r2SCAN+rVV10 predicts that the reaction N-H* + Ru(EtCp)2 → N-Ru(EtCp)* + EtCpH (Ru(EtCp)2 = bis(ethylcyclopentadienyl)ruthenium) on β-Si₃N₄(0001) surface terminated with 6.0 Si-H and 6.0 NH groups per nm² (cell footprint 1.50 nm²) (remark: other bonds change too) has a d_Ru-N (new bond, product state) of 1.98 Å.